First-principles data

1. Al3CuCo (space group I4mm): PET-OMat-S (machine-learned potential) E_form -0.3 eV atom⁻¹
2. AlTiP2 (space group P-4m2): BLYP (remark: doubtful: it includes the strain energy of another functional's geometry) E_form -0.7 eV atom⁻¹
3. Al6Te7 (space group P21/m): DFT (r2SCAN) (remark: doubtful: it includes the strain energy of another functional's geometry) E_form -0.3 eV atom⁻¹
4. ordered W0.25Mo0.75Se2 (space group Pmm2): DFT-PBE (remark: doubtful: it includes the strain energy of another functional's geometry) E_form -0.6 eV atom⁻¹
5. BiGaSe2Te (space group R3m): PET-MAD-S 1.6 (machine-learned potential) (remark: doubtful: it includes the strain energy of another functional's geometry) E_form -0.3 eV atom⁻¹
6. InGaTe2 (space group R3m): PBEsol+D3(BJ) E_form -0.2 eV atom⁻¹
7. AuIn2Cl3 (space group P-3m1): DFT-PBE E_form -0.5 eV atom⁻¹
8. Co6Gd6AsP16 (space group I-43m): PBE+U E_form -0.8 eV atom⁻¹
9. NbZrSr2O6 (space group P4/mmm): DFT (LDA) (remark: doubtful: it includes the strain energy of another functional's geometry) E_form -3.5 eV atom⁻¹
10. Ga9Co3Tm2 (space group Cmcm): DFT-PBE E_form -0.5 eV atom⁻¹
11. vanadium diboride (space group P63/mmc): SevenNet-0 (machine-learned potential) E_form -0.7 eV atom⁻¹; vs measured: VB2 (P6/mmm): formation enthalpy -0.70394 eV/atom (298 K)
12. PdPtGeSi (space group Pmn21): DFT (r2SCAN) (remark: doubtful: it includes the strain energy of another functional's geometry) E_form -0.5 eV atom⁻¹
13. PbCa2BaO (space group P4/mmm): DFT-PBE E_form -1.4 eV atom⁻¹
14. SnCd3Pt3Sb (space group Pm): DFT-PBE E_form -0.3 eV atom⁻¹
15. HgPbS2 (space group R-3m): DFT-PBEsol E_form -0.3 eV atom⁻¹
16. Ni3Ru5 (space group Pmm2): AM05 (remark: doubtful: it includes the strain energy of another functional's geometry) E_form 0.1 eV atom⁻¹
17. Hf2MoWFe8 (space group P3m1): DFT (r2SCAN) (remark: doubtful: it includes the strain energy of another functional's geometry) E_form 0.1 eV atom⁻¹
18. ZnHgTe2 (space group P4/mmm): DFT (r2SCAN) E_form -0.1 eV atom⁻¹
19. BiAgO2 (space group C2/m): AM05 E_form -0.7 eV atom⁻¹
20. beta-tin difluoride: PET-MAD-S 1.6 (machine-learned potential) (remark: doubtful: it includes the strain energy of another functional's geometry) E_form -2.4 eV atom⁻¹; vs measured: SnF2 (monoclinic, C2/c): formation enthalpy -649 kJ/mol
21. VZrSr2O6 (space group P4/mmm): DFT-PBE E_form -2.9 eV atom⁻¹
22. WPbO5 (space group Pc): DFT-PBE E_form -1.5 eV atom⁻¹
23. InYN2 (space group R-3m): DFT-PBE E_form -0.9 eV atom⁻¹
24. Hf3Si3N8 (space group Imm2): TPSS (remark: doubtful: it includes the strain energy of another functional's geometry) E_form -1.1 eV atom⁻¹